First-principles data

Compound	Space group	Theory	States at the Fermi level per eV per atom of its element (Sr 4d)	States at the Fermi level per eV per atom of its element (Ir 5d)	States at the Fermi level per eV per atom of its element (Pd 4d)	States at the Fermi level per eV per atom of its element (In 5s)	States at the Fermi level per eV per atom of its element (In 5p)
orthorhombic In4PdIrSr2	No. 38	r2SCAN	0.32	0.56	0.12	0.055	0.40